First-principles data

Crystal	Case	Theory	Length of the new Sn-O bond in the product [Å]
α-cristobalite SiO2(101) with 4.9 single silanols per nm²	reaction O-H* + SnMe(NMe2)3 → O-SnMe(NMe2)2* + HNMe2 (first ligand exchange), 1.63 nm² cell	r²SCAN+rVV10	1.98